vdW-DF-cx gives WMoSTe3 [Pmc2_1, #26] (biaxial ε∥ = +2%, (001) plane) an effective mass of electrons of 0.63 m0.